monoclinic Cu2ZnGeTe2S2 (C2) / r2SCAN with independent particles and HSE06's gap, where absorption reaches 1 per μm / absorption onset (α = 1 μm⁻¹): 1.10 eV
CuNbO3 (C2/m) / r2SCAN with independent particles and HSE06's gap, where absorption reaches 1 per μm (remark: by direct transitions alone, 0.03 eV above the indirect gap) / absorption onset (α = 1 μm⁻¹): 2.27 eV
beta-Ga2O3 (C2/m) / r2SCAN with independent particles and HSE06's gap, where absorption reaches 1 per μm / absorption onset (α = 1 μm⁻¹): 4.26 eV
triclinic Gd2Mo4O15 (P-1) / r2SCAN+U with independent particles and r2SCAN+U's gap, where absorption reaches 1 per μm (remark: by direct transitions alone, 0.11 eV above the indirect gap) / absorption onset (α = 1 μm⁻¹): 3.01 eV